Mg4VO5 (space group I4/m), temperature: 300, grain: 20; r2SCAN+U (remark: without scattering by spins); maximum directional κL at 300 K from the r2SCAN+U phonon Boltzmann transport equation 34.03 W m⁻¹ K⁻¹; orientation-averaged κph at 300 K with all elements monoisotopic (Boltzmann transport, r2SCAN with a Hubbard U correction) 35.02 W m⁻¹ K⁻¹; κph,a (300 K, r2SCAN+U BTE) 32.95 W m⁻¹ K⁻¹; lattice contribution to the thermal conductivity along b at 300 K (Peierls–Boltzmann equation, r2SCAN with a Hubbard U correction) 32.95 W m⁻¹ K⁻¹; κph ∥ c (300 K, BTE, r2SCAN with Hubbard U) 34.03 W m⁻¹ K⁻¹
Cu13Mg3Co4Pt3Rh3O26 (space group R3), temperature: 300, grain: 50; r2SCAN+U; maximum directional κL at 300 K from the r2SCAN+U phonon Boltzmann transport equation 28.68 W m⁻¹ K⁻¹; orientation-averaged κph at 300 K with all elements monoisotopic (Boltzmann transport, r2SCAN with a Hubbard U correction) 24.95 W m⁻¹ K⁻¹; four-phonon contribution to the total scattering rate of heat-carrying phonons at 300 K (BTE, r2SCAN+U) 12.0 %; phonon mean free path at 50% cumulative lattice thermal conductivity at 300 K (BTE, r2SCAN+U) 333.2 nm; κph,a (300 K, r2SCAN+U BTE) 22.62 W m⁻¹ K⁻¹; lattice contribution to the thermal conductivity along b at 300 K (Peierls–Boltzmann equation, r2SCAN with a Hubbard U correction) 22.62 W m⁻¹ K⁻¹
Cu3TiTa3O11 (space group Cc), temperature: 300; r2SCAN+U; maximum directional κL at 300 K from the r2SCAN+U phonon Boltzmann transport equation 1.83 W m⁻¹ K⁻¹; orientation-averaged κph at 300 K with all elements monoisotopic (Boltzmann transport, r2SCAN with a Hubbard U correction) 1.51 W m⁻¹ K⁻¹; four-phonon contribution to the total scattering rate of heat-carrying phonons at 300 K (BTE, r2SCAN+U) 19.3 %; phonon mean free path at 50% cumulative lattice thermal conductivity at 300 K (BTE, r2SCAN+U) 2.4 nm; κph,a (300 K, r2SCAN+U BTE) 1.24 W m⁻¹ K⁻¹; lattice contribution to the thermal conductivity along b at 300 K (Peierls–Boltzmann equation, r2SCAN with a Hubbard U correction) 1.46 W m⁻¹ K⁻¹
radium copper oxide RaCu2O4 (space group Fmmm), temperature: 300; r2SCAN+U; maximum directional κL at 300 K from the r2SCAN+U phonon Boltzmann transport equation 30.60 W m⁻¹ K⁻¹; orientation-averaged κph at 300 K with all elements monoisotopic (Boltzmann transport, r2SCAN with a Hubbard U correction) 13.45 W m⁻¹ K⁻¹; four-phonon contribution to the total scattering rate of heat-carrying phonons at 300 K (BTE, r2SCAN+U) 10.6 %; phonon mean free path at 50% cumulative lattice thermal conductivity at 300 K (BTE, r2SCAN+U) 17.5 nm; κph,a (300 K, r2SCAN+U BTE) 30.60 W m⁻¹ K⁻¹; lattice contribution to the thermal conductivity along b at 300 K (Peierls–Boltzmann equation, r2SCAN with a Hubbard U correction) 3.74 W m⁻¹ K⁻¹
cobalt manganese oxide CoMn2O3 (space group P4_2/mmc), temperature: 300; r2SCAN+U (remark: without scattering by spins); maximum directional κL at 300 K from the r2SCAN+U phonon Boltzmann transport equation 7.98 W m⁻¹ K⁻¹; orientation-averaged κph at 300 K with all elements monoisotopic (Boltzmann transport, r2SCAN with a Hubbard U correction) 6.87 W m⁻¹ K⁻¹; κph,a (300 K, r2SCAN+U BTE) 6.31 W m⁻¹ K⁻¹; lattice contribution to the thermal conductivity along b at 300 K (Peierls–Boltzmann equation, r2SCAN with a Hubbard U correction) 6.31 W m⁻¹ K⁻¹; κph ∥ c (300 K, BTE, r2SCAN with Hubbard U) 7.98 W m⁻¹ K⁻¹
Cu3GeO4 (space group C2/m), temperature: 300; r2SCAN+U (remark: without scattering by spins); maximum directional κL at 300 K from the r2SCAN+U phonon Boltzmann transport equation 32.96 W m⁻¹ K⁻¹; orientation-averaged κph at 300 K with all elements monoisotopic (Boltzmann transport, r2SCAN with a Hubbard U correction) 24.80 W m⁻¹ K⁻¹; κph,a (300 K, r2SCAN+U BTE) 32.56 W m⁻¹ K⁻¹; lattice contribution to the thermal conductivity along b at 300 K (Peierls–Boltzmann equation, r2SCAN with a Hubbard U correction) 27.82 W m⁻¹ K⁻¹; κph ∥ c (300 K, BTE, r2SCAN with Hubbard U) 12.06 W m⁻¹ K⁻¹
barium copper oxide BaCu2O4 (space group Pnma), temperature: 300; r2SCAN+U; maximum directional κL at 300 K from the r2SCAN+U phonon Boltzmann transport equation 20.78 W m⁻¹ K⁻¹; orientation-averaged κph at 300 K with all elements monoisotopic (Boltzmann transport, r2SCAN with a Hubbard U correction) 8.76 W m⁻¹ K⁻¹; four-phonon contribution to the total scattering rate of heat-carrying phonons at 300 K (BTE, r2SCAN+U) 10.9 %; phonon mean free path at 50% cumulative lattice thermal conductivity at 300 K (BTE, r2SCAN+U) 11.4 nm; κph,a (300 K, r2SCAN+U BTE) 2.81 W m⁻¹ K⁻¹; lattice contribution to the thermal conductivity along b at 300 K (Peierls–Boltzmann equation, r2SCAN with a Hubbard U correction) 1.94 W m⁻¹ K⁻¹